{"compound": "Fe4Co3", "space_group": "R-3m", "system": "(10-11) face, film thickness 10.1 Å", "method": "r²SCAN+rVV10", "electronic density of states near the Fermi level (within about 0.2 eV) [states/eV per atom]": 0.420, "spin polarization P close to the Fermi level [%]": -30.69, "maximum site-projected spin moment [Bohr magnetons]": 3.211}